r2SCAN+U gives the (100) surface of CaMoSiO5 (space group C2/c) (ending in O over O and CaMoSiO) a local moment on the molybdenum atoms nearest the surface of 1.07 Bohr magnetons.
r2SCAN meta-GGA predicts that a (01-12)-oriented NASICON-type SrMo₂(PO₄)₃ surface (terminated by half a plane of Sr over O) has a local moment on the molybdenum atoms nearest the surface of 1.33 Bohr magnetons.
r2SCAN meta-GGA gives a (201)-oriented CuMgO₂ surface (space group Cmme, #67) (terminated by O over Cu₂Mg₂O₂) a local moment on the copper atoms nearest the surface of 0.49 Bohr magnetons.
r2SCAN meta-GGA predicts that a (001)-oriented 6H-perovskite Ba₃BiRu₂O₉ surface (terminated by half a plane of Bi over O) has a local moment on the ruthenium atoms nearest the surface of 1.13 Bohr magnetons.
r2SCAN meta-GGA gives the (10-14) surface of O3-NaTiS2 (space group R-3m) (ending in S over NaTi) a local moment on the titanium atoms nearest the surface of 0.66 Bohr magnetons.
r2SCAN+U gives the (10-11) surface of Ba3Mn2O8 (space group R-3m) (ending in half a plane of Ba over Ba and O) a local moment on the manganese atoms nearest the surface of 1.54 Bohr magnetons.
r2SCAN meta-GGA gives the (010) surface of CaCoN3 (space group C2/m) (ending in CaCoN3 over CaCoN3) a local moment on the cobalt atoms nearest the surface of 1.02 Bohr magnetons.
r2SCAN meta-GGA gives the (11-20) surface of Sr4RhO6 (space group R-3c) (ending in 2 Sr over 2 O) a local moment on the rhodium atoms nearest the surface of 0.51 Bohr magnetons.
r2SCAN+rVV10 gives a (10-2)-oriented Ti₂Te₃ surface (space group P2₁/m, #11) (terminated by Te over Te, Ti and Ti) a local moment on the titanium atoms nearest the surface of 0.61 Bohr magnetons.
r2SCAN meta-GGA gives the (111) surface of B2 CoAl (space group Pm-3m) (ending in half a plane of Co over Al) a local moment on the cobalt atoms nearest the surface of 1.79 Bohr magnetons.
r2SCAN+U gives a (01-12)-oriented BaCo₂(AsO₄)₂ surface (space group R-3, #148) (terminated by O over Co) a local moment on the cobalt atoms nearest the surface of 2.50 Bohr magnetons.
r2SCAN meta-GGA predicts that a (103)-oriented YMnSi surface (space group P4/nmm, #129) (terminated by Si over Y (out of YMn), Mn (out of YMn) and Si) has a local moment on the manganese atoms nearest the surface of 3.67 Bohr magnetons.